reduced-density amorphous InGaZnO4 (ρ = 5.53 g cm⁻³), In atom (neighbours O at 2.14, 2.16, 2.20, 2.25 and 2.45 Å; H at 1.80 Å; nearest metal Ga at 3.10 Å; 1.8 Å from the defect) at an O vacancy holding one H (charge -1; as H on metal; the missing O was bonded to 2 In and 1 Zn; nearest metals In at 2.0 Å, In at 2.1 Å, Zn at 2.7 Å, Zn at 3.5 Å and In at 3.6 Å)
functional: r2SCAN
remark: such values missed their lab check, which had only other elements; a learned potential made the glass; it may ionize in a larger cell; metals trap two of the electrons, and in HSE06 such forms are almost never as stable as charge +1
¹¹⁵In nuclear quadrupole coupling constant (C_Q): -237 MHz
EFG tensor asymmetry: 0.58